Computed values

The reaction O-H* + O-Ti(NEtMe)3* → (O)2Ti(NEtMe)2* + HNEtMe (later ligand exchange; following O-H* + Ti(NEtMe)4 → O-Ti(NEtMe)3* + HNEtMe; the grafted Ti is bonded to one O of the surface) on anatase TiO2(001) ALD starting surface with 4.7 terminal hydroxyls (OH) per nm² (cell cross-section 1.28 nm² parallel to the surface) was studied in r²SCAN+rVV10 (remark: this method missed its lab check on barriers; may be largely strain; the forward barrier counts from a state in which a bond has already changed; the starting surface has a lower form), where its activation barrier (from an intermediate) equals 0.13 eV, its reverse barrier (from an intermediate) equals 0.32 eV and its overall barrier (largest rise from any state to a later one, desorption included) equals 0.32 eV.
Within HSE06-D3(BJ)//r²SCAN+rVV10 with a ωB97M-V cluster correction, the reaction (O)2AlCl* + H2O → (O)2Al(OH)* + HCl (co-reactant's ligand exchange; following O-H* + AlCl3 → O-AlCl2* + HCl and then O-H* + O-AlCl2* → (O)2AlCl* + HCl; the grafted Al is bonded to two O and one OH of the surface) on amorphous SiO2 surface with 4.1 OH groups per square nanometer (calculated in a cell of 1.45 square nanometers) (remark: r2SCAN+rVV10 missed its lab check on barriers; a lower path may exist; no saddle was found; one patch of a glass that a learned potential made) is found to have an activation barrier (from the adsorbed state) of 1.83 eV and an overall barrier (largest rise from any state to a later one, desorption included) of 1.83 eV.
The reaction H* + H* → H2(g) (recombinative desorption) at two top atoms that face each other across a trough (In-H and As-H) on otherwise clean InAs(110) (1.57 nm² cell) was studied in HSE06-D3(BJ)//r²SCAN+rVV10 (remark: r2SCAN+rVV10 missed its lab check on barriers), where its activation barrier equals 0.70 eV and its reverse barrier (from the adsorbed products) equals 1.17 eV.
The ligand transfer O* + NbF5 → O-NbF4* + F*, which hands F to a top Sn atom (originally bonded to 5 O) on clean SnO2(110) (rutile) (simulation cell with a 1.29 nm² cross-section parallel to the surface) was studied in r²SCAN+rVV10 (remark: not checked against measurements; sensitive to the slab's thickness; the ligand ends on another atom; the saddle may be that of another motion), where its activation barrier (from the adsorbed state) equals 0.28 eV, its transition-state energy (relative to the separated reactants) equals -2.30 eV, its reverse barrier equals 0.81 eV and its overall barrier (largest rise from any state to a later one) equals 0.28 eV.
Within r²SCAN+rVV10, the reaction SiH3CH3(g) → SiH2CH3* + H* (dissociative adsorption) at the two atoms of one dimer (bare Ge and bare Ge) on clean 2×1 two-atomic-layer Ge film on Si(001) (cell cross-section 2.36 nm² parallel to the surface) (remark: this method missed its lab check on barriers; a lower path may exist) is found to have an activation barrier (from the adsorbed state) of 0.64 eV, a transition-state energy (relative to the separated reactants) of 0.15 eV, a reverse barrier of 1.75 eV and an overall barrier (largest rise from any state to a later one) of 0.64 eV.
Within rev-vdW-DF2//r²SCAN+rVV10, the reaction O-H* + SiCl4 → O-SiCl3* + HCl (first ligand exchange) on hydroxylated wurtzite-phase ZnO(0001) surface, with 5.6 bridging OH per nm² (calculated in a cell of 1.08 square nanometers) (remark: r2SCAN+rVV10 missed its lab check on barriers; the polar slab has an unscreened field; the products lie above the transition state; the saddle covers only part of the step) is found to have an activation barrier (from the adsorbed state) of 0.48 eV and a transition-state energy (relative to the separated reactants) of -1.14 eV.
The reaction CH3* + H* → CH2* + H2(g) (elimination from an adsorbed fragment; the group's H leaves with the other site's H) at two neighbouring top atoms (In-CH3 and In-H) on otherwise H-covered InN(0001) (H on three top atoms in four, 1.30 nm² cell) was studied in HSE06-D3(BJ)//r²SCAN+rVV10 (remark: not checked against measurements), where its activation barrier equals 2.30 eV and its reverse barrier (from the adsorbed products) equals 0.73 eV.
The reaction Si2H6(g) → SiH3* + SiH3* (dissociative adsorption) at the two atoms of one dimer (bare As and bare As) on clean GaAs(001)(2×4)-β2 (outermost-layer dimer, 2.55 nm² slab cell) was studied in r²SCAN+rVV10 (remark: this method missed its lab check on barriers), where its activation barrier (from the adsorbed state) equals 2.10 eV, its transition-state energy (relative to the separated reactants) equals 1.59 eV, its reverse barrier equals 0.74 eV and its overall barrier (largest rise from any state to a later one) equals 2.10 eV.
Within HSE06-D3(BJ)//r²SCAN+rVV10 with a CCSD(T) cluster correction, the reaction O-H* + InMe3 → O-InMe2* + CH4 (first ligand exchange) on 4H-SiC(0001), with one OH on each top Si atom (calculated in a cell of 0.98 square nanometers) (remark: r2SCAN+rVV10 missed its lab check on barriers; on the hexagonally stacked one of this polytype's two terraces) is found to have an activation barrier (from the adsorbed state) of 0.70 eV, a transition-state energy (relative to the separated reactants) of -0.01 eV, a reverse barrier (from the adsorbed products) of 1.98 eV and an overall barrier (largest rise from any state to a later one, desorption included) of 0.70 eV.
The reaction SiH3Cl(g) → SiH3* + Cl* (dissociative adsorption; SiH3 goes to the Ge atom and Cl to the Sn atom) at neighbouring atoms of two dimers in one row (bare Ge and bare Sn) on otherwise H-covered Ge(001)-2×1 (2.56 nm² cell) was studied in HSE06-D3(BJ)//r²SCAN+rVV10 with a ωB97M-V cluster correction (remark: r2SCAN+rVV10 missed its lab check on barriers), where its activation barrier (from the adsorbed state) equals 0.63 eV, its transition-state energy (relative to the separated reactants) equals 0.03 eV, its reverse barrier equals 1.82 eV and its overall barrier (largest rise from any state to a later one) equals 0.63 eV.
The etch step (*N)2(*NH)SiF + HF(g) → (*N)2SiF2···*NH2 (HF adding across the Si-N back bond (to *NH); biaxially strained by -4%) on (0001) surface of β-Si3N4 terminated by NH2 (6.0 nm⁻²) and NH (6.0 nm⁻²) (computational cell spanning 1.38 nm² in the surface plane) was studied in RPBE//r²SCAN+rVV10 (remark: r2SCAN+rVV10 missed its lab check on barriers; a lower path may exist), where its activation barrier (from the adsorbed state) equals 1.98 eV.
The ligand transfer F* + Al(CH3)3 → CH3* + AlF(CH3)2, which hands CH3 to a top Hf atom (originally bonded to 5 F and 3 O; already with 2 CH3 in place of as many F) on fluorinated (-111) facet of m-HfO2 carrying 18.3 F per square nanometre (simulation cell with a 1.31 nm² cross-section parallel to the surface) was studied in RPBE//r²SCAN+rVV10 (remark: r2SCAN+rVV10 missed its lab check on barriers; a higher saddle may lie on the way; a surface atom is also pulled from its site; the barrier may be largely the molecule's release from another site; the saddle covers only part of the step; the starting surface has a lower form; the surface is metastable, as it has a lower form), where its activation barrier (from the adsorbed state) equals 0.64 eV, its transition-state energy (relative to the separated reactants) equals 0.72 eV, its reverse barrier (from the adsorbed products) equals 1.78 eV and its overall barrier (largest rise from any state to a later one, desorption included) equals 0.72 eV.
Within HSE06-D3(BJ)//r²SCAN+rVV10, the reaction O-H* + SiCl4 → O-SiCl3* + HCl (first ligand exchange) on chlorinated α-Al2O3(0001) (5.1 nm⁻² terminal Cl, 5.1 nm⁻² bridging OH) (calculated in a cell of 1.37 square nanometers) (remark: r2SCAN+rVV10 missed its lab check on barriers) is found to have an activation barrier (from the adsorbed state) of 3.02 eV, a transition-state energy (relative to the separated reactants) of 2.68 eV, a reverse barrier (from the adsorbed products) of 1.13 eV and an overall barrier (largest rise from any state to a later one, desorption included) of 3.02 eV.
The reaction Si-O + H2 → Si-H + H-O of one molecule with one Si-O bond in amorphous-phase MgSiO3 (one site selected for a low-lying product, d(Si–O) = 1.62 Å, attacked Si with 4 O neighbors, leaving O with 1 Si and 2 Mg, ∠ at O = 91° and 170° from this bond) was studied in rev-vdW-DF2 on r²SCAN+rVV10 geometries (remark: barely checked against measurements; a learned potential made the glass; other bonds change too; probably about 0.2 eV too low, to judge by coupled cluster on molecules; the search is unsure in glasses with a metal; includes the molecule's move from another atom, where it may react more easily), where its activation barrier (from the molecule's lowest state beside the bond) equals 1.82 eV.
The etch step (*C)3CH + H2O(g) → (*C)2CH(OH) + *CH (H2O breaking the C-C back bond) on diamond(111), with one H on each top C atom (0.88 nm² cell) was studied in r²SCAN+rVV10 (remark: this method missed its lab check on barriers), where its activation barrier (from the adsorbed state) equals 6.37 eV, its transition-state energy (relative to the separated reactants) equals 6.24 eV, its reverse barrier equals 0.86 eV and its overall barrier (largest rise from any state to a later one) equals 6.37 eV.
The reaction SiH2Cl* → SiHCl* + H* (decomposition of an adsorbed fragment; the group's H moves to a surface Si atom that is two bonds from its site) at the two atoms of one dimer (Si-SiH2Cl and Si-Cl) on otherwise clean Si(001)-2×1 with in-plane strain ε∥ = +1.5% (cell cross-section 2.44 nm² parallel to the surface) was studied in HSE06-D3(BJ)//r²SCAN+rVV10 (remark: r2SCAN+rVV10 missed its lab check on barriers; a bare dimer is flat rather than buckled in some state; a spin crossing wasn't calculated; on this stretched face a flat dimer may be lower; the reference surface relaxed to a lower form), where its activation barrier equals 1.07 eV.
The reaction Si-H + CH3OH → Si-OCH3 + H2 of one molecule with one Si-H bond in hydrogenated amorphous silicon-carbon alloy (a-SiC:H) with 42 at.% H (model composition Si40C44H60) (for the bond with the lowest-energy transition state found) was studied in PBE0-D3(BJ) on r²SCAN+rVV10 geometries (remark: barely checked against measurements; the glass is a bond-switching model; probably about 0.2 eV too low, to judge by coupled cluster on molecules), where its activation barrier (from the molecule's lowest state beside the bond) equals 1.54 eV.
The etch step *OH + *OH → *O + H2O(g) (H2O forming from OH and a neighbouring OH; once the site has reacted with 2 HF) on bare bixbyite In2O3(111) (1.78 nm² cell) was studied in r²SCAN+rVV10 (remark: not checked against measurements; the initial surface may have a lower form), where its activation barrier equals 1.52 eV.
The etch step (*Ge)GeF3 + H2O(g) → *GeH + GeF3(OH)(g) (H2O breaking the last Ge-Ge back bond; once the site has reacted with 2 HF) on Ge(111):H (1 H per top Ge) (computational cell spanning 1.25 nm² in the surface plane) was studied in rev-vdW-DF2//r²SCAN+rVV10 (remark: r2SCAN+rVV10 missed its lab check on barriers), where its activation barrier (from the adsorbed state) equals 1.71 eV and its transition-state energy (relative to the separated reactants) equals 1.41 eV.
The reaction Cl* + H* → HCl(g) (recombinative desorption) at two bonded surface atoms (Ga-Cl and P-H) on otherwise clean GaP(110) (1.25 nm² cell) was studied in RPBE//r²SCAN+rVV10 (remark: r2SCAN+rVV10 missed its lab check on barriers), where its activation barrier equals 1.36 eV, its reverse barrier (from the adsorbed products) equals 0.33 eV and its overall barrier (largest rise from any state to a later one, desorption included) equals 1.36 eV.
The reaction Si-Si + H2 → Si-H + H-Si of one molecule with one Si-Si bond in amorphous Si44O66 (SiOₓ, x = 1.5) (for the bond with the lowest-energy transition state found) was studied in r²SCAN on r²SCAN+rVV10 geometries (remark: barely checked against measurements; the glass is a bond-switching model; probably about 0.2 eV too low, to judge by coupled cluster on molecules), where its activation barrier (from the molecule's lowest state beside the bond) equals 1.43 eV.
The ligand transfer F* + In(CH3)3 → CH3* + InF(CH3)2, which hands CH3 to a top Zr atom (originally bonded to 6 F) on β-ZrF4(100) (1.54 nm² cell) was studied in r²SCAN+rVV10 (remark: this method missed its lab check on barriers; a lower path may exist), where its activation barrier (from the adsorbed state) equals 0.22 eV, its transition-state energy (relative to the separated reactants) equals -0.95 eV and its reverse barrier (from the adsorbed products) equals 0.09 eV.
Within HSE06-D3(BJ)//r²SCAN+rVV10, the ligand transfer F* + TiCl4 → Cl* + TiFCl3, which hands Cl to a top Sc atom (originally bonded to 5 F; already with 2 Cl in place of as many F) on ScF3(100) at its fivefold site (simulation cell with a 1.62 nm² cross-section parallel to the surface) (remark: r2SCAN+rVV10 missed its lab check on barriers; a higher saddle may lie on the way; a lower path may exist; other bonds change too; the saddle covers only part of the step) is found to have an activation barrier (from the adsorbed state) of 0.30 eV, a transition-state energy (relative to the separated reactants) of -0.95 eV, a reverse barrier (from the adsorbed products) of 0.00 eV and an overall barrier (largest rise from any state to a later one, desorption included) of 0.94 eV.
The reaction Pt(MeCp)Me3 → Pt(MeCp)Me2* + Me* (dissociative adsorption) on uncovered Rh(111) surface (cell cross-section 0.99 nm² parallel to the surface) was studied in RPBE//r²SCAN+rVV10 (remark: r2SCAN+rVV10 missed its lab check on barriers; a barrierless path may exist; a lower path may exist; its electronic state is in doubt; r2SCAN+rVV10's magnetism here may be an artefact), where its activation barrier (from the adsorbed state) equals 0.74 eV, its transition-state energy (relative to the separated reactants) equals 1.34 eV, its reverse barrier equals 0.22 eV and its overall barrier (largest rise from any state to a later one) equals 1.34 eV.
The reaction Si-H + NH3 → Si-NH2 + H2 of one molecule with one Si-H bond in amorphous H12Si108 (a-Si:H, 10 at.% H) (reacting bond 1.5 Å long, chosen for a low transition-state energy, attacked atom Si bonded to H (1.50 Å) and three Si (2.32, 2.36, 2.37 Å), leaving atom H bonded to 1 Si) was studied in PBE0-D3(BJ) on r²SCAN+rVV10 geometries (remark: barely checked against measurements; a learned potential made the glass; probably about 0.2 eV too low, to judge by coupled cluster on molecules; the highest of 2 saddles), where its activation barrier (from the molecule's lowest state beside the bond) equals 0.72 eV.
Within RPBE//r²SCAN+rVV10, the ligand transfer F* + TiCl4 → Cl* + TiFCl3, which hands Cl to a top Ga atom (originally bonded to 6 F) on GaF3(01-12) surface at a six-coordinate site (simulation cell with a 2.01 nm² cross-section parallel to the surface) (remark: r2SCAN+rVV10 missed its lab check on barriers; a higher saddle may lie on the way; the saddle covers only part of the step; the saddle may be that of another motion) is found to have an activation barrier (from the adsorbed state) of 0.43 eV, a transition-state energy (relative to the separated reactants) of 0.65 eV and a reverse barrier (from the adsorbed products) of 0.33 eV.
The reaction NH3(g) + CH3* → NH2* + CH4(g) (exchange with a surface group; the molecule's H atom bonds to the surface group's C atom, and the rest of the molecule stays on the surface) at a surface Al atom next to Ga on H-precovered GaN(0001), reaction site excepted (3/4 ML H, with an H-terminated Ga neighbour, 1.05 nm² supercell) was studied in r²SCAN+rVV10 (remark: not checked against measurements), where its activation barrier (from the adsorbed state) equals 1.21 eV, its transition-state energy (relative to the separated reactants) equals -0.79 eV and its reverse barrier (from the adsorbed products) equals 0.65 eV.
Within rev-vdW-DF2//r²SCAN+rVV10, the etch step ClF3(g) → ClF2 (on 1 O) + F (on 1 Zr) (ClF3 breaking its Cl-F bond) on bare m-ZrO2(-111) (computational cell spanning 1.33 nm² in the surface plane) (remark: not checked against measurements; a barrierless path may exist; other bonds change too) is found to have an activation barrier (from the start of the path) of 0.00 eV, a transition-state energy (relative to the separated reactants) of -1.40 eV, a reverse barrier of 0.13 eV and an overall barrier (largest rise from any state to a later one) of 0.00 eV.
The reaction AsH3(g) + CH3* → AsH2* + CH4(g) (exchange with a surface group; the molecule's H atom bonds to the surface group's C atom, and the rest of the molecule stays on the surface) at a surface Al atom on otherwise adsorbate-free AlAs(110) surface (H on an adjacent As, 1.36 nm² surface cell) was studied in ωB97M-V//r²SCAN+rVV10 (remark: not checked against measurements), where its activation barrier (from the adsorbed state) equals 1.15 eV, its transition-state energy (relative to the separated reactants) equals 0.23 eV and its reverse barrier (from the adsorbed products) equals 1.28 eV.
The reaction TaCl5 → TaCl4* + Cl* (dissociative adsorption) on bare Cu(111) (0.88 nm² cell) was studied in rev-vdW-DF2//r²SCAN+rVV10 (remark: r2SCAN+rVV10 missed its lab check on barriers), where its activation barrier (from the adsorbed state) equals 0.23 eV, its transition-state energy (relative to the separated reactants) equals -0.76 eV, its reverse barrier equals 0.36 eV and its overall barrier (largest rise from any state to a later one) equals 0.23 eV.
Within ωB97M-V//r²SCAN+rVV10, the ligand transfer F* + Hacac → acac* + HF, which hands acac to a top Sr atom (originally bonded to 7 F) on SrF2(111) surface (simulation cell with a 1.29 nm² cross-section parallel to the surface) (remark: r2SCAN+rVV10 missed its lab check on barriers; a lower path may exist; the saddle may be that of another motion) is found to have an activation barrier (from the adsorbed state) of 0.93 eV, a transition-state energy (relative to the separated reactants) of 0.02 eV, a reverse barrier (from the adsorbed products) of 0.11 eV and an overall barrier (largest rise from any state to a later one, desorption included) of 1.24 eV.
The reaction In-O + NH3 → In-NH2 + H-O of one molecule with one In-O bond in amorphous-phase InGaZnO4 (at one 2.27 Å bond picked for a low product, with the attacked In bonded to 5 O, and the leaving O to 1 Ga, 2 Zn and 1 In at angles of 90°, 95° and 118° to the bond) was studied in r²SCAN on r²SCAN+rVV10 geometries (remark: barely checked against measurements; a learned potential made the glass; other bonds change too; probably about 0.2 eV too low, to judge by coupled cluster on molecules; the search is unsure in glasses with a metal; includes the molecule's move from another atom, where it may react more easily; the attacked bond doesn't fully break), where its activation barrier (from the molecule's lowest state beside the bond) equals 1.93 eV.